Cu12NbTi2 (space group I4/m, No. 87) / r2SCAN meta-GGA / density of states within about 0.4 eV of the Fermi level 0.542 states/eV per atom / energy of mixing from NbCu4 and TiCu4 in the I4/m structure 5.641 meV/atom
GeSc4Se3 (space group I4/mmm, No. 139), neutral native scandium interstitial (Sc_i), 32-atom cell / N12 / density of states within about 0.4 eV of the Fermi level 0.501 states/eV per atom
ordered Zr0.5Ti0.5Pd7 (space group P4/mmm, No. 123), neutral palladium vacancy defect (Vac_Pd) (site 2 of 5), 32-atom cell / r2SCAN meta-GGA / density of states within about 0.4 eV of the Fermi level 0.910 states/eV per atom
Al9NiRu2Ti4 (space group P4mm, No. 99), neutral titanium vacancy defect (Vac_Ti) (site 4 of 4), 32-atom cell / r2SCAN+SOC / density of states within about 0.4 eV of the Fermi level 0.602 states/eV per atom
As2Nb5Si (space group C2/c, No. 15) / HSE06 hybrid DFT / density of states within about 0.4 eV of the Fermi level 0.425 states/eV per atom
ordered Hf1.5Zr0.5Mn (space group P4/mmm, No. 123), neutral native hafnium interstitial (Hf_i), 24-atom cell / r2SCAN meta-GGA / density of states within about 0.4 eV of the Fermi level 0.941 states/eV per atom
ZrTa3Ir4Si4 (space group Pm) / vdW-DF3-opt1 / density of states within about 0.4 eV of the Fermi level 0.421 states/eV per atom
IrSiTa (space group Pnma, No. 62) / DFT (PBEsol) / density of states within about 0.4 eV of the Fermi level 0.314 states/eV per atom
AlNb5Sn2 (space group C2/c, No. 15) / v2-sregTM (remark: doubtful: the cells may differ in a second way, such as a distortion that only some of them made, so their differences needn't come from the stated change) / density of states within about 0.4 eV of the Fermi level 0.625 states/eV per atom
Pd3V (space group P63/mmc, No. 194), platinum replacing palladium (Pt_Pd), 1 in 18 / DFT (PBEsol) / density of states within about 0.4 eV of the Fermi level 0.929 states/eV per atom / spin polarisation near the Fermi level 44.09 % / net spin moment of the cell 6.155 μB / largest spin moment on one atom 0.965 μB
CuHfMoTi (space group P4mm, No. 99), neutral molybdenum-on-hafnium antisite defect (Mo_Hf), 32-atom cell / optB88-vdW / density of states within about 0.4 eV of the Fermi level 0.912 states/eV per atom
Bi6O12Ta (space group R-3, No. 148), neutral native bismuth interstitial (Bi_i), 38-atom cell / WC / density of states within about 0.4 eV of the Fermi level 0.119 states/eV per atom
Al2Ge4La2Sr (space group Cm, No. 8) / vdW-DF-cx / density of states within about 0.4 eV of the Fermi level 0.470 states/eV per atom
La5ZnPb3 (space group P63/mcm), neutral La-on-Zn antisite, 36-atom cell / DFT (PBEsol) / density of states within about 0.4 eV of the Fermi level 1.142 states/eV per atom
La2Ni4GaSi3 (space group P-4m2) / r2SCAN meta-GGA / density of states within about 0.4 eV of the Fermi level 0.665 states/eV per atom
AgPt2Sc (space group I4/mmm, No. 139), neutral platinum vacancy defect (Vac_Pt), 32-atom cell / HSE06 hybrid DFT / density of states within about 0.4 eV of the Fermi level 0.282 states/eV per atom